Relaxed structures from a DFT study of CH3 adsorbed on Al-terminated Al3Ti(110) precovered with 12.1 C per nm²

They can include metastable forms and reference structures, such as a clean host or a free molecule. Learned potentials proposed many of the starting structures, and made any amorphous part.

A slab (Al66C18H3Ti18), relaxed in rev-vdW-DF2 with the first 48 atoms held:
105
Lattice="10.842 0 0 -2.7105 12.9145 0 0 0 25" pbc="T T F"
Al 1.355 2.152 6
Al 4.066 2.152 6
Al 6.776 2.152 6
Al 9.487 2.152 6
Al -1.355 6.457 6
Al 1.355 6.457 6
Al 4.066 6.457 6
Al 6.776 6.457 6
Al -1.355 10.762 6
Al 1.355 10.762 6
Al 4.066 10.762 6
Al 6.776 10.762 6
Al 0 0 7.355
Ti 2.711 0 7.355
Al 5.421 0 7.355
Ti 8.132 0 7.355
Ti 0 4.305 7.355
Al 2.71 4.305 7.355
Ti 5.421 4.305 7.355
Al 8.132 4.305 7.355
Al 0 8.61 7.355
Ti 2.711 8.61 7.355
Al 5.421 8.61 7.355
Ti 8.131 8.61 7.355
Al 1.355 2.152 8.71
Al 4.066 2.152 8.71
Al 6.776 2.152 8.71
Al 9.487 2.152 8.71
Al -1.355 6.457 8.71
Al 1.355 6.457 8.71
Al 4.066 6.457 8.71
Al 6.776 6.457 8.71
Al -1.355 10.762 8.71
Al 1.355 10.762 8.71
Al 4.066 10.762 8.71
Al 6.776 10.762 8.71
Ti 0 0 10.066
Al 2.711 0 10.066
Ti 5.421 0 10.066
Al 8.132 0 10.066
Al 0 4.305 10.066
Ti 2.71 4.305 10.066
Al 5.421 4.305 10.066
Ti 8.132 4.305 10.066
Ti 0 8.61 10.066
Al 2.711 8.61 10.066
Ti 5.421 8.61 10.066
Al 8.131 8.61 10.066
Al 6.76 6.392 11.333
Al -1.445 10.741 11.329
Al 3.995 10.838 11.313
Al 6.796 10.768 11.299
Al 1.323 2.207 11.441
Al 3.986 2.168 11.416
Al -1.349 6.446 11.36
Al 1.206 10.755 11.354
Al 1.376 6.453 11.483
Al 4.08 6.549 11.482
C 6.744 0.003 11.63
Al 9.507 1.954 11.585
Al 6.762 2.156 11.555
Ti 5.319 4.295 12.718
Al 8.002 4.456 12.7
Ti 2.676 8.95 12.695
Ti -0.036 12.853 12.728
Ti 8.24 8.485 12.853
Ti 0.045 4.278 12.995
Al 2.739 4.253 13.105
C 4.298 7.932 13.129
C 4.136 1.179 13.202
C -1.08 7.315 13.166
Al 5.37 9.599 13.191
Al 2.601 12.426 13.175
Al -0.017 9.09 13.277
Ti 5.363 12.665 13.333
C 1.408 5.661 13.375
C 1.137 11.012 13.443
C 1.483 2.805 13.518
C 6.753 3.034 13.468
C 9.419 1.202 13.561
Al 8.048 11.7 13.815
Al 5.668 6.717 13.928
C 4.258 5.267 14.047
Al 0.346 1.431 14.127
C -1.764 9.965 14.138
Al 2.891 6.771 14.158
C 9.245 4.484 14.278
Al 8.449 2.663 14.412
Al 5.574 1.789 14.472
Al 0.3 6.79 14.516
C 1.569 8.324 14.513
C 6.577 0.078 14.627
C 6.181 10.908 14.551
C -1.184 12.906 14.551
Al 2.844 1.73 14.7
Al 8.661 6.349 14.722
C 7.16 7.595 14.739
Al -0.391 11.185 14.901
Al 7.42 9.44 15.195
Al 2.023 10.123 15.158
Al 4.374 11.283 15.423
C 0.595 10.856 16.71
H -0.43 10.71 17.116
H 0.973 11.807 17.115
H 1.129 10.03 17.218

A slab (Al66C18H3Ti18), relaxed in rev-vdW-DF2 with the first 48 atoms held:
105
Lattice="10.842 0 0 -2.7105 12.9145 0 0 0 25" pbc="T T F"
Al 1.355 2.152 6
Al 4.066 2.152 6
Al 6.776 2.152 6
Al 9.487 2.152 6
Al -1.355 6.457 6
Al 1.355 6.457 6
Al 4.066 6.457 6
Al 6.776 6.457 6
Al -1.355 10.762 6
Al 1.355 10.762 6
Al 4.066 10.762 6
Al 6.776 10.762 6
Al 0 0 7.355
Ti 2.711 0 7.355
Al 5.421 0 7.355
Ti 8.132 0 7.355
Ti 0 4.305 7.355
Al 2.71 4.305 7.355
Ti 5.421 4.305 7.355
Al 8.132 4.305 7.355
Al 0 8.61 7.355
Ti 2.711 8.61 7.355
Al 5.421 8.61 7.355
Ti 8.131 8.61 7.355
Al 1.355 2.152 8.71
Al 4.066 2.152 8.71
Al 6.776 2.152 8.71
Al 9.487 2.152 8.71
Al -1.355 6.457 8.71
Al 1.355 6.457 8.71
Al 4.066 6.457 8.71
Al 6.776 6.457 8.71
Al -1.355 10.762 8.71
Al 1.355 10.762 8.71
Al 4.066 10.762 8.71
Al 6.776 10.762 8.71
Ti 0 0 10.066
Al 2.711 0 10.066
Ti 5.421 0 10.066
Al 8.132 0 10.066
Al 0 4.305 10.066
Ti 2.71 4.305 10.066
Al 5.421 4.305 10.066
Ti 8.132 4.305 10.066
Ti 0 8.61 10.066
Al 2.711 8.61 10.066
Ti 5.421 8.61 10.066
Al 8.131 8.61 10.066
Al 9.423 6.466 11.319
Al 6.729 10.731 11.347
Al -1.438 10.776 11.301
Al 4.014 2.116 11.412
Al 1.336 2.16 11.426
Al 6.676 6.425 11.402
Al 1.304 6.505 11.391
Al 3.994 10.746 11.393
Al 1.189 10.755 11.426
Al 6.77 2.11 11.541
Al 4.052 6.576 11.468
Al 9.493 1.977 11.597
C 4.02 12.869 11.652
Al 8.006 4.441 12.644
Ti 5.284 4.129 12.731
Al 2.61 4.376 12.668
Ti 2.561 8.813 12.714
Ti 8.163 8.69 12.798
Ti 2.675 0.031 12.909
Ti -0.017 4.176 12.931
C -1.331 7.342 13.093
C 1.246 5.638 13.215
Al 2.595 12.451 13.232
C 3.992 7.615 13.306
Al 5.432 9.029 13.274
Ti 5.426 12.761 13.332
C 4.236 1.356 13.387
Al -0.132 9.009 13.392
C 1.526 2.845 13.476
C 6.86 3.059 13.497
C 1.117 11.014 13.515
C 9.439 1.399 13.633
Al 8.039 11.509 13.774
Al 0.439 1.423 14.14
Al 5.31 6.388 14.075
C 3.974 4.754 14.227
C 9.247 4.783 14.345
Al -0.046 6.528 14.315
Al 8.152 6.458 14.335
Al 2.609 6.581 14.298
C -1.798 9.831 14.345
C 6.15 10.807 14.25
C -1.361 12.722 14.401
Al 5.865 1.726 14.506
Al 3.284 2.763 14.495
Al 8.556 2.877 14.539
C 6.697 7.727 14.552
C 1.275 8.134 14.634
C 3.935 12.877 14.658
Al -0.425 11.15 14.962
Al 1.925 9.939 15.177
Al 4.35 11.06 15.189
Al 7.312 9.426 15.293
C 0.587 10.91 16.754
H 1.046 11.864 17.057
H 1.133 10.097 17.27
H -0.401 10.836 17.256

A slab (Al66C18H3Ti18), relaxed in rev-vdW-DF2 with the first 48 atoms held:
105
Lattice="10.842 0 0 -2.7105 12.9145 0 0 0 25" pbc="T T F"
Al 1.355 2.152 6
Al 4.066 2.152 6
Al 6.776 2.152 6
Al 9.487 2.152 6
Al -1.355 6.457 6
Al 1.355 6.457 6
Al 4.066 6.457 6
Al 6.776 6.457 6
Al -1.355 10.762 6
Al 1.355 10.762 6
Al 4.066 10.762 6
Al 6.776 10.762 6
Al 0 0 7.355
Ti 2.711 0 7.355
Al 5.421 0 7.355
Ti 8.132 0 7.355
Ti 0 4.305 7.355
Al 2.71 4.305 7.355
Ti 5.421 4.305 7.355
Al 8.132 4.305 7.355
Al 0 8.61 7.355
Ti 2.711 8.61 7.355
Al 5.421 8.61 7.355
Ti 8.131 8.61 7.355
Al 1.355 2.152 8.71
Al 4.066 2.152 8.71
Al 6.776 2.152 8.71
Al 9.487 2.152 8.71
Al -1.355 6.457 8.71
Al 1.355 6.457 8.71
Al 4.066 6.457 8.71
Al 6.776 6.457 8.71
Al -1.355 10.762 8.71
Al 1.355 10.762 8.71
Al 4.066 10.762 8.71
Al 6.776 10.762 8.71
Ti 0 0 10.066
Al 2.711 0 10.066
Ti 5.421 0 10.066
Al 8.132 0 10.066
Al 0 4.305 10.066
Ti 2.71 4.305 10.066
Al 5.421 4.305 10.066
Ti 8.132 4.305 10.066
Ti 0 8.61 10.066
Al 2.711 8.61 10.066
Ti 5.421 8.61 10.066
Al 8.131 8.61 10.066
Al 9.41 6.321 11.286
Al 6.771 6.44 11.344
Al -1.373 10.794 11.277
Al 1.296 10.758 11.345
Al 4.085 10.836 11.312
Al 6.889 10.763 11.301
Al 4.005 2.148 11.42
Al 1.354 2.219 11.441
Al 9.521 2.004 11.528
Al 4.045 6.567 11.495
C 6.786 0.004 11.62
Al 6.781 2.166 11.562
Al 1.276 6.545 11.703
C -0.434 7.757 12.19
Ti 5.312 4.288 12.706
Ti 8.602 8.485 12.714
Ti 2.852 8.954 12.719
Ti 0.031 12.812 12.71
Al 7.955 4.547 12.785
Ti 0.044 4.247 13.072
Al 2.716 4.284 13.125
C 4.19 1.127 13.203
C 4.446 7.941 13.184
Al 5.538 9.586 13.176
Al 2.695 12.398 13.168
Ti 5.477 12.639 13.268
C 9.438 1.248 13.466
C 1.514 2.78 13.535
C 6.741 3.04 13.463
Al 0.216 9.145 13.47
C 1.261 10.962 13.469
C 1.348 5.665 13.556
Al 8.217 11.519 13.821
Al 5.788 6.649 13.922
Al 0.377 1.347 14.031
C 4.275 5.27 14.036
Al 2.962 6.774 14.18
C 9.253 4.441 14.298
C -1.536 9.841 14.254
Al 8.446 2.637 14.358
Al 5.619 1.749 14.477
C -1.141 12.849 14.514
C 6.7 0.058 14.595
C 7.406 7.44 14.603
C 1.751 8.342 14.617
C 6.363 10.836 14.565
Al 2.876 1.7 14.683
Al 0.446 6.856 14.863
Al 8.866 6.233 15.007
Al -0.246 11.208 14.979
Al 7.604 9.275 15.147
Al 2.232 10.152 15.204
Al 4.576 11.29 15.423
C 0.766 10.994 16.766
H 1.216 11.942 17.096
H 1.299 10.162 17.265
H -0.23 10.922 17.255

A slab (Al66C17Ti18), relaxed in rev-vdW-DF2 with the first 48 atoms held:
101
Lattice="10.842 0 0 -2.7105 12.9145 0 0 0 25" pbc="T T F"
Al 1.355 2.152 6
Al 4.066 2.152 6
Al 6.776 2.152 6
Al 9.487 2.152 6
Al -1.355 6.457 6
Al 1.355 6.457 6
Al 4.066 6.457 6
Al 6.776 6.457 6
Al -1.355 10.762 6
Al 1.355 10.762 6
Al 4.066 10.762 6
Al 6.776 10.762 6
Al 0 0 7.355
Ti 2.711 0 7.355
Al 5.421 0 7.355
Ti 8.132 0 7.355
Ti 0 4.305 7.355
Al 2.71 4.305 7.355
Ti 5.421 4.305 7.355
Al 8.132 4.305 7.355
Al 0 8.61 7.355
Ti 2.711 8.61 7.355
Al 5.421 8.61 7.355
Ti 8.131 8.61 7.355
Al 1.355 2.152 8.71
Al 4.066 2.152 8.71
Al 6.776 2.152 8.71
Al 9.487 2.152 8.71
Al -1.355 6.457 8.71
Al 1.355 6.457 8.71
Al 4.066 6.457 8.71
Al 6.776 6.457 8.71
Al -1.355 10.762 8.71
Al 1.355 10.762 8.71
Al 4.066 10.762 8.71
Al 6.776 10.762 8.71
Ti 0 0 10.066
Al 2.711 0 10.066
Ti 5.421 0 10.066
Al 8.132 0 10.066
Al 0 4.305 10.066
Ti 2.71 4.305 10.066
Al 5.421 4.305 10.066
Ti 8.132 4.305 10.066
Ti 0 8.61 10.066
Al 2.711 8.61 10.066
Ti 5.421 8.61 10.066
Al 8.131 8.61 10.066
Al 9.412 6.32 11.29
Al 6.77 6.435 11.341
Al -1.379 10.79 11.269
Al 1.304 10.754 11.297
Al 4.093 10.839 11.308
Al 6.889 10.77 11.297
Al 4 2.138 11.425
Al 9.52 2.003 11.534
Al 1.348 2.213 11.452
Al 4.046 6.573 11.501
C 6.786 0.001 11.617
Al 6.782 2.161 11.562
Al 1.273 6.559 11.71
C -0.434 7.777 12.179
Ti 5.309 4.288 12.703
Ti 8.604 8.488 12.719
Ti 0.052 12.73 12.726
Al 7.953 4.543 12.787
Ti 2.841 9.027 12.796
Ti 0.033 4.243 13.079
Al 2.708 4.282 13.136
C 4.191 1.103 13.188
C 4.444 7.959 13.164
Al 5.541 9.595 13.167
Al 2.705 12.365 13.172
Ti 5.479 12.638 13.272
C 1.234 10.975 13.394
C 9.442 1.247 13.475
C 1.505 2.781 13.544
C 6.736 3.035 13.461
Al 0.204 9.182 13.474
C 1.338 5.667 13.551
Al 8.23 11.529 13.82
Al 5.781 6.663 13.913
C 4.267 5.287 14.018
Al 0.379 1.34 14.051
Al 2.952 6.785 14.153
C -1.553 9.85 14.236
C 9.244 4.441 14.306
Al 8.441 2.634 14.363
Al 5.617 1.73 14.462
C -1.124 12.841 14.523
C 6.701 0.051 14.592
C 7.397 7.442 14.609
C 1.746 8.348 14.581
C 6.355 10.843 14.552
Al 2.874 1.676 14.653
Al 0.431 6.871 14.845
Al 8.856 6.234 15.013
Al 7.584 9.285 15.13
Al -0.243 11.199 15.107
Al 2.113 10.156 15.353
Al 4.535 11.261 15.397
